formula  space group  system  functional  remark  result
amorphous multicomponent oxide with In, Ga and Zn cations in a mole ratio of 2:1:2  -  In atom (neighbours O at 2.05, 2.13, 2.20 and 2.23 Å; nearest metal Zn at 2.82 Å; 2.13 Å from the defect) with the most spin in its sphere at an O vacancy holding one H (charge 0; as H on metal; the missing O was bonded to 2 In and 1 Zn; nearest metals Zn at 1.8 Å, In at 2.1 Å, In at 2.4 Å, Zn at 2.9 Å and Ga at 3.6 Å)  HSE06 on r2SCAN geometries  a learned potential made the glass; this form is never the stable one in HSE06  net s spin on the atom (in its PAW sphere) 0.116 electrons; net p spin on the atom (in its PAW sphere) 0.086 electrons; net d spin on the atom (in its PAW sphere) 0.011 electrons
beta-Ga2O3  C2/m  La(Ga), neutral defects on octahedrally coordinated Ga sites at 1×10²⁰ cm⁻³, orientation-averaged  PBEsol (partly with r2SCAN force constants) + T-matrix and Boltzmann transport  the same calculation in r2SCAN missed its lab check; probably a little high, from the phonon mesh  reduction of the lattice thermal conductivity at 300 K 32 %; added thermal resistivity at 300 K 27 m K/kW
the gas-phase reaction TaH3Cp2 → TaHCp2 + H2  -  -  a collision-limit estimate on CCSD(T)//PBE0-D3(BJ) with Lindemann falloff  not checked against measurements; the products need a change of spin  log10 of an upper bound on the rate constant in s⁻¹ (300 °C, in 100 Pa of N2) 5.6
gas-phase reaction Ti(NMe2)3(OtBu) → Ti(NMe2)3 + OtBu  -  -  a collision-limit estimate on CCSD(T)//PBE0-D3(BJ)  not checked against measurements  log10 of an upper bound on the high-pressure rate constant in s⁻¹ (200 °C) -32.9; log10 of an upper bound on the high-pressure rate constant in s⁻¹ (300 °C) -23.8; log10 of an upper bound on the high-pressure rate constant in s⁻¹ (400 °C) -17.3